Formula  Case  Functional  Remark  Result
glassy InGaZnO₄  O atom (bonded to 2 In, 1 Ga and 1 Zn at 1.96 to 2.40 Å), pristine, quenched model 6  LAK on r²SCAN geometries  such values missed their lab check; a learned potential made the glass  quadrupole coupling C_Q of ¹⁷O 2.75 MHz
amorphous In-Ga-Zn oxide (In:Ga:Zn = 2:1:1)  O atom (bonded to 3 In and 1 Zn; 3.36 Å from the defect) at an O vacancy (charge +2; the missing O was bonded to 3 In and 1 Zn; nearest metals In at 2.2 Å, In at 2.6 Å, Zn at 2.7 Å, In at 2.7 Å and In at 3.3 Å)  r2SCAN  such values missed their lab check; a learned potential made the glass; includes a lasting rearrangement of the glass  quadrupole coupling C_Q of ¹⁷O 2.69 MHz; field-gradient asymmetry η 0.34
a-InGaZnO (In:Ga:Zn = 3:1:2)  O atom (bonded to 2 In, 1 Ga and 1 Zn; to 2 In and 1 Ga without the defect; 2.41 Å from the defect) at an O vacancy holding one H (charge -1; as H on metal; the missing O was bonded to 2 In, 1 Ga and 1 Zn; nearest metals Ga at 1.9 Å, Zn at 1.9 Å, In at 2.1 Å, In at 2.3 Å and In at 3.7 Å)  LAK on r²SCAN geometries  such values missed their lab check; a learned potential made the glass; metals trap two of the electrons, and in HSE06 such forms are almost never as stable as charge +1  quadrupole coupling C_Q of ¹⁷O 3.58 MHz
a-InGaZnO (In:Ga:Zn = 10:1:1)  O atom (bonded to 3 In and 1 Ga; 3.91 Å from the defect) at interstitial H (charge -1; as H on metal; nearest metals In at 1.8 Å, In at 2.1 Å, In at 2.9 Å, In at 2.9 Å and In at 3.2 Å)  HSE06 on r²SCAN geometries  such values missed their lab check; a learned potential made the glass; usually not the lowest form at this charge  quadrupole coupling C_Q of ¹⁷O -2.79 MHz
a-In-Zn-O (cation ratio In:Zn = 2:1)  O atom (bonded to 1 In and 2 Zn; 3.51 Å from the defect) at an O vacancy (charge 0; the missing O was bonded to 2 In and 2 Zn; nearest metals In at 1.7 Å, Zn at 2.2 Å, In at 2.4 Å, Zn at 2.6 Å and Zn at 3.3 Å)  HSE06 on r²SCAN geometries  such values missed their lab check; a learned potential made the glass  quadrupole coupling C_Q of ¹⁷O 5.25 MHz
a-In-Zn-O (cation ratio In:Zn = 1:3)  O atom (bonded to 2 In and 2 Zn; 3.98 Å from the defect) at an O vacancy (charge +2; the missing O was bonded to 4 In; nearest metals In at 2.2 Å, In at 2.5 Å, In at 2.6 Å, In at 2.6 Å and Zn at 2.9 Å)  HSE06 on r²SCAN geometries  such values missed their lab check; a learned potential made the glass  quadrupole coupling C_Q of ¹⁷O 3.23 MHz
amorphous Ga-Zn oxide (Ga:Zn = 2:1)  O atom (bonded to 2 Ga and 1 Zn; 3.73 Å from the defect) at interstitial H (charge -1; as a hydroxyl; nearest metals Ga at 2.5 Å, Ga at 2.5 Å, Zn at 2.6 Å, Zn at 2.7 Å and Ga at 3.1 Å)  r2SCAN  such values missed their lab check; a learned potential made the glass; metals trap two of the electrons, and in HSE06 such forms are almost never as stable as charge +1; includes a lasting rearrangement of the glass  quadrupole coupling C_Q of ¹⁷O 4.46 MHz; field-gradient asymmetry η 0.62
a-In-Zn-O (cation ratio In:Zn = 1:2)  O atom (bonded to 1 In and 3 Zn; 3.23 Å from the defect) at an O vacancy (charge 0; the missing O was bonded to 1 In and 3 Zn; nearest metals In at 1.3 Å, Zn at 1.7 Å, Zn at 2.4 Å, Zn at 2.6 Å and Zn at 3.5 Å)  HSE06 on r²SCAN geometries  such values missed their lab check; a learned potential made the glass  quadrupole coupling C_Q of ¹⁷O -3.14 MHz
amorphous In-Ga-Zn oxide (In:Ga:Zn = 2:1:2)  O atom (neighbours In at 2.09 Å (which has 6 O), In at 2.09 Å (4 O), In at 2.10 Å (6 O); 2.4 Å from the defect) at interstitial H (charge -1; as H on metal; nearest metals Ga at 1.7 Å, Ga at 1.8 Å, In at 2.7 Å, Zn at 3.0 Å and Ga at 3.3 Å)  LAK on r²SCAN geometries  such values missed their lab check; a learned potential made the glass; usually not the lowest form at this charge  quadrupole coupling C_Q of ¹⁷O 5.15 MHz; field-gradient asymmetry η 0.55
a-InGaZnO (In:Ga:Zn = 1:3:2)  O atom (bonded to 2 Ga and 1 Zn; 2.77 Å from the defect) at interstitial H (charge -1; as H on metal; nearest metals Zn at 1.6 Å, Ga at 2.2 Å, Zn at 2.7 Å, Ga at 2.9 Å and In at 3.0 Å)  r2SCAN  such values missed their lab check; a learned potential made the glass; usually not the lowest form at this charge  quadrupole coupling C_Q of ¹⁷O 4.09 MHz; field-gradient asymmetry η 0.61
amorphous In-Ga-Zn oxide (In:Ga:Zn = 1:1:2)  O atom (bonded to 1 In, 1 Ga and 1 Zn; to 2 In, 1 Ga and 1 Zn without the defect; 2.19 Å from the defect) at an O vacancy (charge +2; the missing O was bonded to 1 In, 1 Ga and 2 Zn; nearest metals Zn at 1.7 Å, In at 2.3 Å, Ga at 2.5 Å, Zn at 3.1 Å and Zn at 3.3 Å)  r2SCAN  such values missed their lab check; a learned potential made the glass; includes a lasting rearrangement of the glass  quadrupole coupling C_Q of ¹⁷O 4.42 MHz; field-gradient asymmetry η 0.77
a-In-Zn-O (cation ratio In:Zn = 5:1)  O atom (bonded to 4 In; 3.57 Å from the defect) at interstitial H (charge -1; as H on metal; nearest metals In at 1.9 Å, In at 2.3 Å, Zn at 2.6 Å, Zn at 2.9 Å and In at 3.2 Å)  HSE06 on r²SCAN geometries  such values missed their lab check; a learned potential made the glass; usually not the lowest form at this charge  quadrupole coupling C_Q of ¹⁷O -2.51 MHz